Computed values

r2SCAN+rVV10 with HSE06 band edges gives a film of hexagonal NiAs (10-11) on rhombohedral TlErS2 (0001) (remark: this method failed a lab check: a barrier's change between two metals on one substrate; 4f levels left out) a Schottky barrier Φ_n of 1.49 eV and a Schottky barrier Φ_p of 0.32 eV.

r2SCAN+rVV10 predicts that the orthorhombic NiGe (001)/cubic CdTe (100) interface has a minimum distance across the interface d_min of 2.46 Å and an interface dipole barrier of -1.02 eV.